Simulation summary

| compound | case | theory | remark | net growth per cycle of silicon at a deposition temperature of 400 °C [atoms/nm²] | net growth per cycle of titanium at a deposition temperature of 400 °C [atoms/nm²] |
|---|---|---|---|---|---|
| Ti(CH3)Cl3/SiH3Cl thermal ALD process for TiSi2 on Si-terminated TiSi2(111) (C54 phase) | doses: 10 Pa for 2 s then 100 Pa for 10 s, with 5 s purges | a mean-field microkinetic model on rev-vdW-DF2 (worse than guessing on published processes) | this model missed its lab check; the model has no sink for the precursor's carbon, so any that stays limits growth; saturation is unsure, as dense layers rebuild the surface; no growth of TiSi2, with solid SiC favoured; that may be false, as this functional puts deposition too far uphill | 0.00 | 0.00 |